Compound  Space group  Theory  Density [g/cm³]  Energy above competing phases [meV/atom]  Cohesive energy [eV/atom]
In4SnTeS4  R3m  r²SCAN+rVV10  4.86  55  3.46